Simulation summary

* CdHg₄Se₃Te₂ (Cm), neutral V(Hg) (site 1 of 4), 30-atom cell, μ_i = μ_i(pure element): r²SCAN (remark: doubtful) E_f 1.90 eV
* AuSnBi (F-43m), neutral Bi(Au), 24-atom cell, μ_i = μ_i(pure element): r²SCAN (remark: doubtful) E_f 1.12 eV
* spinel magnesium indium selenide, neutral Seᵢ, 28-atom cell, μ_i = μ_i(pure element): MACE-MPA-0 (machine-learned potential) E_f 1.14 eV
* IrNiCu2Al4 (Cmm2), neutral Ir-on-Cu antisite, 32-atom cell, from the pure elements: r²SCAN E_f -1.48 eV
* RuNi4Al5 (P4/m), neutral Al vacancy (14-fold site), 30-atom cell, from the pure elements: PET-OMat-S (machine-learned potential) E_f 2.74 eV
* Y₂Ni₄SnGe₃ (P-4m2), neutral Ge(Ni) (site 2 of 3), 30-atom cell, μ_i = μ_i(pure element): r²SCAN (remark: doubtful) E_f 1.01 eV
* NbCoTe2 (P3m1), neutral Te vacancy (4-fold site), 36-atom cell, from the pure elements: HSE06 (remark: doubtful: it includes the strain energy of another functional's geometry) E_f 2.58 eV
* Ti₂Mo₂C₃ (R-3m), neutral V(C) (next to 3 Mo and 3 Ti), 28-atom cell, μ_i = μ_i(pure element): GGA-PBEsol E_f 1.87 eV
* CdZn₅SSe₅ (Cm), neutral V(Zn) (site 5 of 5), 36-atom cell, μ_i = μ_i(pure element): r²SCAN+D3(BJ)-ATM E_f 3.83 eV
* InAlAsSb (Pmn21), neutral In vacancy, 32-atom cell, from the pure elements: MACE-MPA-0 (machine-learned potential) E_f 1.85 eV
* Ta₃Sn (P4/mmm), neutral Sn(Ta) (site 1 of 2), 32-atom simulation cell, Sn-rich chemical potentials: PET-OMat-S (machine-learned potential) E_f 1.15 eV
* V10Ge7 (P-31m), neutral Ge interstitial, 34-atom cell, V-rich: HSE06 (remark: doubtful: it includes the strain energy of another functional's geometry) E_f 1.84 eV
* Hf₄ZnGaN₂ (P-6m2), neutral V(Hf) (site 2 of 2), 32-atom cell, μ_i = μ_i(pure element): r²SCAN+SOC (remark: doubtful: it includes the strain energy of another functional's geometry) E_f 3.32 eV
* Ti₃AlB₄ (Pmmm), neutral B(Al), 32-atom cell, μ_i = μ_i(pure element): GGA-PBEsol E_f 1.76 eV
* In₃P₂Sb (P3m1), neutral P(Sb) (site 1 of 2), 48-atom cell, μ_i = μ_i(pure element): r²SCAN+D4 E_f -0.51 eV
* VNbCSn (P-6m2), neutral V vacancy, 32-atom cell, from the pure elements: HSE06 (remark: doubtful: it includes the strain energy of another functional's geometry) E_f 2.45 eV
* KBaVF₆ (P3m1), neutral Liᵢ, 27-atom cell, μ_i = μ_i(pure element): r²SCAN+D3(BJ) (remark: doubtful: it includes the strain energy of another functional's geometry) E_f -1.51 eV
* HfNbPtS₆ (P3m1), neutral S(Hf), 36-atom cell, μ_i = μ_i(pure element): r²SCAN+D3(BJ) E_f 7.09 eV
* La₄PtSeS₂ (P2/m), neutral V(La) (next to 1 Pt, 3 S and 2 Se), 32-atom cell, μ_i = μ_i(pure element): GGA-PBEsol E_f 3.21 eV
* Y₂TaNbSi₂ (P-4m2), neutral Yᵢ, 24-atom cell, μ_i = μ_i(pure element): LDA (remark: doubtful: it includes the strain energy of another functional's geometry) E_f 2.71 eV
* Y₂VIr₃ (R-3m), neutral Vac(Ir), 24-atom cell, μ_i = μ_i(pure element): mBEEF (remark: doubtful: it includes the strain energy of another functional's geometry) E_f 3.45 eV
* Fe₄CoNi₃B₄ (Amm2), neutral Ni(Fe) (next to 4 B, 1 Co, 3 Fe and 7 Ni), 36-atom cell, μ_i = μ_i(pure element): PET-OMat-S (machine-learned potential) E_f 0.03 eV
* CsRb2BiF6 (R3), neutral F vacancy (site 2 of 2), 40-atom cell, from the pure elements: GGA-PBEsol E_f 5.15 eV
* Pd₇Ag₆ (R-3m), neutral V(Ag) (16-fold site), 52-atom simulation cell, Pd-rich chemical potentials: TM (remark: doubtful: it includes the strain energy of another functional's geometry) E_f 2.18 eV
* C14 Laves phase YbCd₂, neutral V(Cd) (12-fold site), 36-atom simulation cell, Yb-rich chemical potentials: SevenNet-0 (machine-learned potential) E_f 0.25 eV
* Ru₂Cl₅I (Amm2), neutral V(Ru), 32-atom cell, μ_i = μ_i(pure element): PET-MAD-S 1.6 (machine-learned potential) (remark: doubtful: it includes the strain energy of another functional's geometry) E_f 2.40 eV
* LiAuP2 (Cc), neutral P vacancy (4-fold site), 32-atom cell, from the pure elements: HSE06 (remark: doubtful: it includes the strain energy of another functional's geometry) E_f 2.19 eV
* Ba2CoAgN (P4/mmm), neutral Co vacancy, 30-atom cell, from the pure elements: r²SCAN+rVV10 (remark: doubtful: the cells may be in different spin or electronic states, so their differences needn't come from the stated change) E_f 0.76 eV
* BaMgGa₃ (I-4m2), neutral Bᵢ, 25-atom cell, μ_i = μ_i(pure element): r²SCAN+SOC (remark: doubtful: it includes the strain energy of another functional's geometry) E_f 2.03 eV
* MgTaPd6 (P4/mmm), neutral Ta vacancy, 32-atom cell, from the pure elements: TM (remark: doubtful: it includes the strain energy of another functional's geometry) E_f 4.32 eV
* MoBiO4 (Pnc2), neutral Bi-on-Mo antisite, 24-atom cell, from the pure elements: r²SCAN+rVV10 E_f 1.88 eV
* BaSrCoWO₆ (F-43m), neutral Oᵢ, 40-atom cell, μ_i = μ_i(pure element): LDA (remark: not the ground state; doubtful: it includes the strain energy of another functional's geometry) E_f 0.90 eV